Computed values

Q: What does r²SCAN give for an O atom (neighbours Ga at 1.81 Å (which has 4 O), Ga at 1.81 Å (4 O), In at 2.46 Å (5 O); 2.62 Å from the defect) at interstitial H (charge -1; as H on metal; nearest metals In at 1.9 Å, In at 2.0 Å, Ga at 3.2 Å, Ga at 3.3 Å and Ga at 3.4 Å) in a-InGaZnO4 (remark: not checked against measurements; a learned potential made the glass; usually not the lowest form at this charge; includes a lasting rearrangement of the glass; without the cell's charged background, about 0.2 eV higher per unit of positive charge; with the core hole its sign may differ)?
A: The initial-state O 1s binding-energy shift (relative to its element's mean in the defect-free film) is -0.04 eV and the initial-state O 1s binding-energy shift (relative to the same atom without the defect) is -0.37 eV.